compound, space group, case, method, result
(11-20) lanthanum yttrium oxide surface, No. 156, 5.7 Å thick film, HSE06@PBE, calculated Eg (direct) 4.021 eV
ZrHfAl4C5, No. 160, "P_C defect (site 4 of 5), site fraction 1/15", PBEsol, substitution energy 0.05 eV